Calculated properties

Compound, Functional, Valence offset (film less substrate) [eV], Conduction offset (film less substrate) [eV]
"Pnma Ca3SiO(100) on Fm-3m Mg2Si(110), fit 2", r2SCAN+rVV10 with HSE06 band edges, 0.864, 0.880
F-43m GaP(110) on Fm-3m BaS(100), r2SCAN+rVV10 with HSE06 band edges, 0.425, -0.428